DFT results

the previously adsorbate-free (10-10) face of GaN loaded with 4.1 HCl per square nanometer (surface unit cell of 0.99 nm²) was studied in r2SCAN+rVV10 (remark: from a provisional projection), where its mean H-N ICOHP (added H bonded to 1 N) equals -8.63 eV and its mean H-N bond order ICOBI (added H bonded to 1 N) equals 0.83.
the AlN (0001) face bearing NH3 on one in four first-layer Al atoms and NH2 on all the others, once it has adsorbed 1.0 HF/nm² (surface unit cell of 1.00 nm²) was studied in r2SCAN+rVV10 (remark: from a provisional projection; the polar slab has an unscreened field), where its mean H-N ICOHP (added H bonded to 1 N) equals -9.03 eV and its mean H-N bond order ICOBI (added H bonded to 1 N) equals 0.81.
aminated monoclinic HfO2(001), with 3.8 bridging NH2 and 3.8 bridging OH per nm², after adsorbing 7.6 HF per nm² (1.05 nm² cell) was studied in r2SCAN+rVV10 (remark: a rebuilt layer, which a real surface needn't reach; from a provisional projection; the starting surface has a lower form), where its mean H-N ICOHP (added H bonded to 1 N) equals -8.50 eV and its mean H-N bond order ICOBI (added H bonded to 1 N) equals 0.79.
NH2/NH-terminated a-Si3N4 with 1.7 HCl/nm² adsorbed (rearranged structure) (surface unit cell of 1.16 nm²) was studied in r2SCAN+rVV10 (remark: a rebuilt layer, which a real surface needn't reach; from a provisional projection; one patch of a glass that a learned potential made), where its mean H-N ICOHP (added H bonded to 1 N) equals -9.13 eV and its mean H-N bond order ICOBI (added H bonded to 1 N) equals 0.80.